Calculated properties

r²SCAN+SOC predicts that holes in Ba2PCl (R-3m) (remark: The undoped crystal's own electrons and holes change the coefficient by 10 μV/K or more up to 10¹⁸ per cm³ at 900 K, and the second set's often at heavier doping and lower temperature too. Those values hang on the gap, and on giving electrons and holes the same relaxation time. r2SCAN usually makes a gap too narrow. HSE06 gives these bands a gap of 1.81 eV) has a S at carrier concentration 1e+18 cm⁻³ and T = 300 K of 740 μV K⁻¹, a S at carrier concentration 1e+19 cm⁻³ and T = 300 K of 542 μV K⁻¹, a S at carrier concentration 1e+20 cm⁻³ and T = 300 K of 345 μV K⁻¹ and a S at carrier concentration 1e+21 cm⁻³ and T = 300 K of 157 μV K⁻¹.
DFT-r2SCAN predicts that BaBiO₄B (Pnma) has a frequency of the most intense IR-active phonon of 1300 cm^-1, an integrated intensity of the strongest infrared absorption band of 1681 km/mol, a total integrated IR intensity of 4970 km/mol and a highest LO frequency of the IR-active modes of 1372 cm^-1.
r²SCAN+SOC predicts that negative charge carriers (e⁻) in beta-Ge₃N₄ (P6₃/m) has a maximum PF/τ at 300 K of 2.1 ×10¹⁰ W/(m K² s), a maximum PF/τ at 600 K of 5.7 ×10¹⁰ W/(m K² s) and a maximum PF/τ at 900 K of 10 ×10¹⁰ W/(m K² s).
DFT-r2SCAN gives Ti3Al (P63/mmc) (at 600 K) (remark: metallic, and in good metals electrons carry most of the heat; by r2SCAN, their part is 14 W/(m K) at 300 K; the lattice part leaves out scattering by electrons, so may be too high) a lattice thermal conductivity along the a axis of 7.0 W/m·K, a lattice thermal conductivity along the b axis of 7.0 W/m·K and a κL,c of 12 W/m·K.